Calculated properties

Within PET-OMat corrected by r2SCAN+U, by heating in classical dynamics, Sr₂CeZrO₆ in P2₁/c (temperature: 2400) is found to have a lowest temperature at which the thermally averaged structure changes symmetry on heating in MD with a DFT-corrected force field of 1125 K.